DFT results

copper in Fm3̄m, Mn-O pair (Mn on Cu's site and interstitial O), 108-site supercell
functional: r²SCAN
remark: not checked against measurements; only an order of magnitude, with no vibrational entropy
log10 of the equilibrium association constant K = [XY]/([X][Y]) in dilute solution at 100 °C (pair and free-solute concentrations per host atom): 7.2
log10 of the equilibrium association constant K = [XY]/([X][Y]) in dilute solution at 400 °C (pair and free-solute concentrations per host atom): 4.4

molybdenum in Im3̄m, Cu-O pair (Cu on Mo's site and interstitial O), 108-site supercell
functional: PBEsol on rescaled r2SCAN geometries
remark: not checked against measurements; the interaction reaches far, so further shells and periodic images may matter; only an order of magnitude, with no vibrational entropy
log10 of the equilibrium association constant K = [XY]/([X][Y]) in dilute solution at 100 °C (pair and free-solute concentrations per host atom): 13.9
log10 of the equilibrium association constant K = [XY]/([X][Y]) in dilute solution at 400 °C (pair and free-solute concentrations per host atom): 7.9

Ru in P63/mmc, Mo-F pair (Mo on Ru's site and F off-centre on a vacant Ru site), 96-site supercell
functional: PBEsol on rescaled r2SCAN geometries
remark: not checked against measurements; may include binding to the vacancy beside F; the interaction reaches far, so further shells and periodic images may matter; only an order of magnitude, with no vibrational entropy
log10 of the equilibrium association constant K = [XY]/([X][Y]) in dilute solution at 100 °C (pair and free-solute concentrations per host atom): 6.5
log10 of the equilibrium association constant K = [XY]/([X][Y]) in dilute solution at 400 °C (pair and free-solute concentrations per host atom): 3.8

NiSi in Pnma, Pt-C pair (Pt on Ni's site and C off-centre on a vacant Ni site), MnP type structure, 96-site supercell
functional: PBEsol on rescaled r2SCAN geometries
remark: not checked against measurements; may include binding to the vacancy beside C; the interaction reaches far, so further shells and periodic images may matter; only an order of magnitude, with no vibrational entropy
log10 of the equilibrium association constant K = [XY]/([X][Y]) in dilute solution at 100 °C (pair and free-solute concentrations per host atom): 3.7
log10 of the equilibrium association constant K = [XY]/([X][Y]) in dilute solution at 400 °C (pair and free-solute concentrations per host atom): 2.3